Computed values

optB88-vdW//r²SCAN+rVV10 run on amorphous HfO2 with 6.7 OH per 100 Å² of surface, HfCl4 adsorbed on a full inhibitor layer of octylphosphonic acid (bound by OctPO3H2 + OH* → PC8H17O3* + H* + H2O; 5.0 per nm²), less one molecule per cell,, simulation cell cross-section 1.19 nm² (remark: not checked against measurements; includes a rearrangement of the surface; one patch of a glass that a learned potential made; the reference layer relaxed to a lower form) finished: molecular adsorption energy (negative if bound) = -1.49 eV
optB88-vdW//r²SCAN+rVV10 run on TiN(100) (clean surface), reaction [C3H3N2]* + Ru(EtCp)2 → EtCp* + [C3H3N2]Ru(EtCp)* (Ru(EtCp)2 = bis(ethylcyclopentadienyl)ruthenium) at a full inhibitor layer of imidazole (bound by imidazole → C3H3N2* + ½ H2; 3.9 per nm²), less one molecule per cell,, simulation cell cross-section 1.78 nm² (remark: not checked against measurements) finished: reaction energy (from the separated reactants to the adsorbed products) = -0.39 eV
r²SCAN+rVV10 run on bare W(110), reaction Ru(tmm)(CO)3 → C7H5O3Ru* + H* (by C-H scission; Ru(tmm)(CO)3 = tricarbonyl(trimethylenemethane)ruthenium) at a full inhibitor layer of aniline (bound by aniline → C6H6N* + ½ H2; 2.7 per nm²), 1.48 nm² cell (remark: not checked against measurements; an unconfirmed saddle) finished: transition-state energy (relative to the separated reactants) = 0.81 eV, activation barrier (from the adsorbed state) = 1.53 eV, shift of the transition-state energy by the inhibitor (inhibited less uninhibited surface, each at its best site) = 6.59 eV
r²SCAN+rVV10 run on NH2-terminated α-cristobalite SiO2(101) (4.9 NH2/nm²), reaction N-H* + RuCp2 → N-Ru(C5H5)* + CpH (RuCp2 = bis(cyclopentadienyl)ruthenium), simulation cell cross-section 1.63 nm² (remark: the slab has a lower form; the surface is metastable, as it has a lower form) finished: zero-point correction to the transition-state energy (relative to the separated reactants) = -0.11 eV